Computed values

Task: estimate the r²SCAN result for cadmium selenate (space group No. 31).
Answer: electric field gradient Vzz at Cd 7.52 ×10²¹ V/m², cadmium electric field gradient (EFG) asymmetry parameter 0.26, electric field gradient Vzz at Se -3.18 ×10²¹ V/m² and selenium electric field gradient (EFG) asymmetry parameter 0.11

Task: estimate the r2SCAN+rVV10 result for CuLaBaTe3 (space group No. 11).
Answer: electric field gradient Vzz at Ba 2.11 ×10²¹ V/m², barium electric field gradient (EFG) asymmetry parameter 0.82, absolute value of eQV_zz/h at the barium nucleus 12.1 MHz, highest-frequency Ba NQR line 6.67 MHz, electric field gradient Vzz at La -1.72 ×10²¹ V/m² and lanthanum electric field gradient (EFG) asymmetry parameter 0.32

Task: estimate the r2SCAN+rVV10 result for Sr3Na3Sb2P (space group No. 189).
Answer: electric field gradient Vzz at P -0.35 ×10²¹ V/m² and phosphorus electric field gradient (EFG) asymmetry parameter 0.00

Task: estimate the r²SCAN result for PdTi2N (space group No. 63).
Answer: electric field gradient Vzz at N 0.55 ×10²¹ V/m², nitrogen electric field gradient (EFG) asymmetry parameter 0.08, absolute value of eQV_zz/h at the nitrogen nucleus 0.274 MHz and highest-frequency N NQR line 0.211 MHz

Task: estimate the r²SCAN result for SrIrZnGa2 (space group P4/mmm).
Answer: electric field gradient Vzz at Sr 0.21 ×10²¹ V/m², strontium electric field gradient (EFG) asymmetry parameter 0.00, absolute value of eQV_zz/h at the strontium nucleus 1.56 MHz, highest-frequency Sr NQR line 0.261 MHz, electric field gradient Vzz at Zn -16.2 ×10²¹ V/m² and zinc electric field gradient (EFG) asymmetry parameter 0.00

Q: What does r2SCAN+rVV10 give for NaTlPb2Br6 (space group R3)?
A: The electric field gradient Vzz at Na is 0.094 ×10²¹ V/m², the sodium electric field gradient (EFG) asymmetry parameter is 0.00, the absolute value of eQV_zz/h at the sodium nucleus is 0.235 MHz, the highest-frequency Na NQR line is 0.118 MHz, the electric field gradient Vzz at Tl is 5.54 ×10²¹ V/m² and the thallium electric field gradient (EFG) asymmetry parameter is 0.00.

Task: estimate the r²SCAN result for NaPdPb (space group Fmmm).
Answer: electric field gradient Vzz at Na -1.59 ×10²¹ V/m², sodium electric field gradient (EFG) asymmetry parameter 0.37, absolute value of eQV_zz/h at the sodium nucleus 4.01 MHz, highest-frequency Na NQR line 2.05 MHz, electric field gradient Vzz at Pd -6.96 ×10²¹ V/m² and palladium electric field gradient (EFG) asymmetry parameter 0.68

Q: What does r2SCAN+U give for MnBiSbO6 (space group No. 102)?
A: The electric field gradient Vzz at Bi is 14.9 ×10²¹ V/m², the bismuth electric field gradient (EFG) asymmetry parameter is 0.18, the absolute value of eQV_zz/h at the bismuth nucleus is 153 MHz, the highest-frequency Bi NQR line is 25.4 MHz, the electric field gradient Vzz at Mn is 3.07 ×10²¹ V/m² and the manganese electric field gradient (EFG) asymmetry parameter is 0.47.